Calculated properties

crystal & space group & system & functional & CBM effective mass [m₀] \\
\hline
Hg5Te4S & P3m1 & carriers: electrons & HSE06 with spin-orbit coupling where it matters, over all directions & 0.45 \\